[DFT (r2SCAN)] Nb2Ga2C (R-3m): mass per unit volume = 7.17 g/cm3, cohesive energy (E_coh) = 5.70 eV/atom, density of states at the Fermi energy = 0.40 per eV per atom
[r2SCAN+rVV10] YbAu (Pm-3m): mass per unit volume = 13.91 g/cm3, energy relative to competing phases = 10 meV atom⁻¹, cohesive energy (E_coh) = 3.95 eV/atom, density of states at the Fermi energy = 0.99 per eV per atom
[r2SCAN+rVV10] POBr3 (No. 160): mass per unit volume = 3.14 g/cm3, energy relative to competing phases = 43 meV atom⁻¹, cohesive energy (E_coh) = 2.98 eV/atom; vs observed: POBr3 (phase not stated): density 3.342 g/cm³ (194 K)
[r2SCAN+rVV10] Rb2Tl2TiO4 (No. 14): mass per unit volume = 5.87 g/cm3, energy relative to competing phases = 62 meV atom⁻¹, cohesive energy (E_coh) = 4.47 eV/atom
[DFT (r2SCAN)] CaCd2P2 (No. 164): mass per unit volume = 4.84 g/cm3, cohesive energy (E_coh) = 2.92 eV/atom; vs observed: density 4.87 g/cm³ (CaAl2Si2 type, X-ray density, X-ray diffraction)
[DFT (r2SCAN)] Li2RuSi (F-43m): mass per unit volume = 4.92 g/cm3, energy relative to competing phases = 74 meV atom⁻¹, cohesive energy (E_coh) = 3.86 eV/atom, density of states at the Fermi energy = 0.35 per eV per atom
[r2SCAN+rVV10] SrCaCu2Sb4 (No. 99): mass per unit volume = 6.23 g/cm3, energy relative to competing phases = 31 meV atom⁻¹, cohesive energy (E_coh) = 3.53 eV/atom, density of states at the Fermi energy = 0.43 per eV per atom
[DFT (r2SCAN)] Pb2GeS4 (Ibam): mass per unit volume = 4.80 g/cm3, energy relative to competing phases = 88 meV atom⁻¹, cohesive energy (E_coh) = 3.55 eV/atom
[DFT (r2SCAN)] kalsilite (KAlSiO4) (No. 173): mass per unit volume = 2.61 g/cm3, energy relative to competing phases = -52 meV atom⁻¹, cohesive energy (E_coh) = 5.95 eV/atom; vs observed: density 2.59 g/cm³ (kalsilite, hexagonal, 293 K)
[DFT (r2SCAN)] RhPdH4 (No. 123): mass per unit volume = 8.42 g/cm3, cohesive energy (E_coh) = 3.16 eV/atom, density of states at the Fermi energy = 0.195 per eV per atom
[r2SCAN+D4] SbSiTe3 (R-3): mass per unit volume = 5.40 g/cm3, energy relative to competing phases = -34 meV atom⁻¹
[DFT (r2SCAN)] HfTiO4 (I-4m2): mass per unit volume = 6.32 g/cm3, energy relative to competing phases = 46 meV atom⁻¹, cohesive energy (E_coh) = 7.25 eV/atom; vs observed: HfTiO4 (Pbcn): density 7.21 g/cm³